DFT results

| Crystal | Case | Functional | Remark | Quadrupole coupling C_Q of ⁷¹Ga [MHz] |
|---|---|---|---|---|
| a-InGaZnO4 at a low density of 5.24 g/cm³ | Ga atom (bonded to 4 O; 3.37 Å from the defect) at an O vacancy holding one H (charge +1; as H on metal; the missing O was bonded to 2 In and 2 Zn; nearest metals In at 2.0 Å, Zn at 2.2 Å, In at 2.2 Å, Zn at 2.3 Å and Ga at 3.4 Å) | LAK on r²SCAN geometries | such values missed their lab check; a learned potential made the glass | 23.9 |